Nd5AsSe5 [C2/m]; r2SCAN meta-GGA; crystal density: 6.20 g/cm³; decomposition energy ΔEd (compound minus competing phases): 2 meV per atom; density of states at the Fermi level: 0.30 per eV per atom
cubic Zr₃₂C₃₁H [Pm3̄m, No. 221], no spin; r2SCAN meta-GGA; crystal density: 6.53 g/cm³; cohesive energy: 7.57 eV/atom; density of states at the Fermi level: 0.132 per eV per atom
AcPtI [P-3m1]; r2SCAN meta-GGA; crystal density: 8.37 g/cm³; decomposition energy ΔEd (compound minus competing phases): -13 meV per atom; cohesive energy: 4.98 eV/atom
triclinic HgCd₇Si₈As₄P₁₂ [P1, No. 1]; r2SCANh; crystal density: 4.49 g/cm³; decomposition energy ΔEd (compound minus competing phases): 7 meV per atom
orthorhombic intermetallic Ta₆Nb₅Rh [Immm, No. 71]; r2SCAN meta-GGA; crystal density: 13.03 g/cm³; decomposition energy ΔEd (compound minus competing phases): 19 meV per atom; cohesive energy: 7.23 eV/atom; density of states at the Fermi level: 0.93 per eV per atom
monoclinic Gd₂MoO₆; r2SCAN meta-GGA; crystal density: 7.06 g/cm³; decomposition energy ΔEd (compound minus competing phases): -51 meV per atom; cohesive energy: 6.56 eV/atom
monoclinic rubidium silver hafnium telluride RbAgHfTe₃ [P2₁/m, No. 11]; r2SCAN+rVV10; crystal density: 6.57 g/cm³; decomposition energy ΔEd (compound minus competing phases): -17 meV per atom; cohesive energy: 3.94 eV/atom
monoclinic intermetallic Fe₇Ga₃ [C2/m, No. 12]; r2SCAN meta-GGA; crystal density: 8.07 g/cm³; decomposition energy ΔEd (compound minus competing phases): 66 meV per atom; cohesive energy: 4.18 eV/atom; density of states at the Fermi level: 0.53 per eV per atom
Ni7Cu3 [C2/m]; GGA-PBEsol; crystal density: 9.41 g/cm³; decomposition energy ΔEd (compound minus competing phases): 38 meV per atom; density of states at the Fermi level: 1.16 per eV per atom
orthorhombic ordered TiGe₀.₂₅Si₁.₇₅ [I2₁2₁2₁, No. 24]; r2SCAN meta-GGA; crystal density: 4.49 g/cm³; decomposition energy ΔEd (compound minus competing phases): 45 meV per atom; cohesive energy: 5.11 eV/atom; density of states at the Fermi level: 0.36 per eV per atom
tetragonal strontium telluride SrTe₂ [I4/mcm, No. 140]; r2SCAN+rVV10; crystal density: 5.51 g/cm³; decomposition energy ΔEd (compound minus competing phases): 13 meV per atom; cohesive energy: 3.66 eV/atom
orthorhombic iron nickel silicide FeNiSi [Pnma, No. 62], no spin; r2SCAN meta-GGA; crystal density: 7.52 g/cm³; cohesive energy: 4.84 eV/atom; density of states at the Fermi level: 0.809 per eV per atom
tetragonal intermetallic MgPd₆Pb [P4/mmm, No. 123]; r2SCAN meta-GGA; crystal density: 11.24 g/cm³; decomposition energy ΔEd (compound minus competing phases): 12 meV per atom; cohesive energy: 4.02 eV/atom; density of states at the Fermi level: 0.67 per eV per atom
hexagonal scandium cobalt telluride Sc₆CoTe₂ [P6̄2m, No. 189]; r2SCAN meta-GGA; crystal density: 4.96 g/cm³; decomposition energy ΔEd (compound minus competing phases): -8 meV per atom; cohesive energy: 4.41 eV/atom; density of states at the Fermi level: 0.68 per eV per atom
orthorhombic Zn₂AsN₃ [Cmc2₁, No. 36]; r2SCAN meta-GGA; crystal density: 5.97 g/cm³; decomposition energy ΔEd (compound minus competing phases): 3 meV per atom; cohesive energy: 3.46 eV/atom
CaZnOS [P63mc]; r2SCAN+rVV10; crystal density: 3.74 g/cm³; decomposition energy ΔEd (compound minus competing phases): 9 meV per atom; cohesive energy: 4.57 eV/atom [experimental value: density 3.66 g/cm³ (hexagonal, calculated from lattice parameters)]